First-principles data

We ran GLLB-SC on rhombohedral WSc6O12 (R-3) and found that its calculated band gap in GLLB-SC is 5.26 eV.